AlGa3Zn [P-1, triclinic] by DFT-r2SCAN -> unsigned quadrupole coupling constant (QCC) of Al 6.22 MHz, position of the highest-frequency peak in the aluminum NQR spectrum 1.85 MHz
WNiRu2 [P4/mmm] by DFT-r2SCAN -> calculated Eg 0.00 eV
Ni7Fe2 [P-62m, hexagonal] by DFT-r2SCAN -> absorptive part ε2 of the interband dielectric function averaged from 800 to 2500 nm 41
Pb2Tl2Te3 [C2/m, monoclinic] by r²SCAN+rVV10 -> m*_DOS (electrons) 0.36 m_e, NC (300 K) 5.4e+18 per cm³, energy separation to the next conduction band 0.99 eV, mh* 0.29 m_e, DOS effective mass m*_DOS (holes) 0.51 m_e, Nv at 300 K 9e+18 per cm³
HgTaSe2 [P-6m2] by r²SCAN+rVV10 -> dNN(Ta–Se) 2.59 Å, dNN(Hg–Se) 3.31 Å
BiGeTe3 [P21/m, monoclinic] by r²SCAN+rVV10 -> unsigned quadrupole coupling constant (QCC) of Ge 6.62 MHz
Al8FeSc2 [P4/mmm, tetragonal] by DFT-r2SCAN -> shear modulus 77.7 GPa, E-modulus 184 GPa, Poisson ratio 0.18, volumetric mass density 3.30 g/cc, bulk modulus (K) 96.2 GPa, universal elastic anisotropy index 0.03
NpLa2Na3Te6 [C2/m, monoclinic] by r²SCAN+rVV10 -> average Na Bader charge 0.86 e, average La Bader charge 1.75 e, average Np Bader charge 1.68 e, average Te Bader charge -1.29 e
Mn4MgSi8O22 [P1, triclinic] by r²SCAN+U -> electron effective mass along the c axis 5.6 m_e
La3GeSe2 [Immm, orthorhombic] by r²SCAN+rVV10 -> principal EFG component Vzz at the Ge site 2.59 ×10²¹ V/m², asymmetry parameter η of the Ge EFG tensor 0.61, unsigned quadrupole coupling constant (QCC) of Ge 12.3 MHz, position of the highest-frequency peak in the germanium NQR spectrum 1.98 MHz, principal EFG component Vzz at the Se site -1.36 ×10²¹ V/m², asymmetry parameter η of the Se EFG tensor 0.79
AuNi4Y [F-43m, cubic] by DFT-r2SCAN -> D(EF) 0.83 per eV per atom
InCsCl2F2 [P4/mmm, tetragonal] by r²SCAN+rVV10 -> in-plane electron effective mass m*ab 0.52 m_e, electron effective mass along the c axis 0.32 m_e